DFT results

compound; symmetry; case; functional; remark; result
cubic Al1 Pt1; No. 198; anti-site disordering, long-range atomic order 0.75, ordered limit 1, random limit 0; PBEsol; -; "minimum interatomic distance r_min for Al-Al pairs 2.57 Å; shortest Al–Pt distance 2.38 Å; minimum interatomic distance r_min for Pt-Pt pairs 2.66 Å"
ScAl; Pm-3m; antisite disorder, long-range order parameter 0.75, where 1 is ordered and 0 random; PBEsol; -; "minimum interatomic distance r_min for Al-Al pairs 2.63 Å; shortest Al–Sc distance 2.73 Å; minimum interatomic distance r_min for Sc-Sc pairs 2.86 Å"
cubic NiAl (nickel monoaluminide); No. 221; randomly distributed Al vacancies, Al-site fraction 24%, overall site fraction 11.8/100; PBEsol; "many defects may have changed form on relaxing; not fully relaxed"; "minimum interatomic distance r_min for Al-Al pairs 2.54 Å; shortest Al–Ni distance 2.28 Å; minimum interatomic distance r_min for Ni-Ni pairs 2.31 Å"
monoclinic Al1 Cu1; No. 12; randomly distributed Al vacancies, Al-site fraction 6%, overall site fraction 3.0/100; PBEsol; -; "minimum interatomic distance r_min for Al-Al pairs 2.77 Å; shortest Al–Cu distance 2.33 Å; minimum interatomic distance r_min for Cu-Cu pairs 2.43 Å"
HfAl; Cmcm; randomly placed Hf atoms on Al sites, 6.2 per 100 lattice sites, or 12% of the Al sites; PBEsol; -; "minimum interatomic distance r_min for Al-Al pairs 2.58 Å; shortest Al–Hf distance 2.72 Å; minimum interatomic distance r_min for Hf-Hf pairs 2.77 Å"